First-principles data

crystal  symmetry  functional  remark  result
Ca2AuSb  I4/mmm  PET-OMAD-S (machine-learned potential)  -  maximum zone-centre phonon frequency ω_max of the modelled cell 219.1 1/cm
Co4SiGe  P4/mmm  HSE06  doubtful: the run may have ended in a false, metastable or unconverged electronic or spin state  maximum zone-centre phonon frequency ω_max of the modelled cell 460.4 1/cm
B4As3P  Cm  r²SCAN  -  maximum zone-centre phonon frequency ω_max of the modelled cell 745.1 1/cm; E_mix (ref. BP and BAs, both P63mc) 12.52 meV per atom
Hg3ZnTe4  Amm2  r²SCAN  -  maximum zone-centre phonon frequency ω_max of the modelled cell 157.7 1/cm